Relaxed structures from a DFT study of interstitial Ta in MgZnSe2 (P-4m2)

They can include metastable forms and reference structures, such as a clean host or a free molecule. Learned potentials proposed many of the starting structures, and made any amorphous part.

A periodic cell (Mg12Se24TaZn12, net moment 3 μB), relaxed in DD-RSH-CAM with forces of up to 0.13 eV/Å left:
49
Lattice="-4.0806 -8.1612 -5.8158 4.0806 -8.1612 5.8158 -8.1612 4.0806 5.8158" pbc="T T T"
Ta -3.549 -8.401 -2.915
Zn -6.276 -6.026 -2.923
Se -1.977 -12.093 -1.623
Se -6.04 -8.197 -1.639
Se -6.221 -4.064 -1.47
Se -2.093 -4.041 -1.523
Se -2.105 -7.793 -0.944
Mg -3.999 -12.167 -0.105
Mg -4.14 -4.098 -0.023
Mg -8.263 -4.168 0.119
Mg 0.08 -8.177 0.188
Mg -4.27 -8.048 0.265
Se -0.429 -2.046 1.25
Se -7.699 -6.315 1.314
Se -0.142 -14.335 1.486
Se -0.027 -10.301 1.523
Se -4.099 -10.218 1.519
Se 0.065 -6.056 1.542
Se -8.197 -2.07 1.531
Se -4.277 -2.036 1.457
Se -4.042 -5.984 1.657
Zn -9.752 -5.956 2.55
Zn -2.271 -2.163 2.819
Zn -6.103 -10.256 2.924
Zn -2.064 -10.213 2.922
Zn 2.012 -10.193 2.903
Zn -1.957 -6.104 2.926
Zn -10.182 -1.988 2.933
Zn -6.204 -2.058 2.956
Zn -6.004 -6.141 3.075
Se 1.959 -8.105 4.202
Se -6.126 -12.291 4.307
Se -2.037 -8.161 4.291
Se -2.045 -4.069 4.335
Se -6.092 0.004 4.309
Se -6.093 -8.237 4.364
Se -6.156 -4.077 4.39
Mg -4.002 -0.168 5.723
Mg -8.178 -0.049 5.745
Mg -8.193 -8.201 5.759
Mg -4.039 -8.21 5.832
Mg 0 -8.154 5.794
Mg -4.073 -4.135 5.841
Se -0.064 -6.072 7.233
Se -4.107 -6.172 7.326
Se -4.044 -2.097 7.326
Zn -2.056 -6.13 8.685
Zn -6.074 -1.927 8.74
Mg -4.164 -4.076 11.465
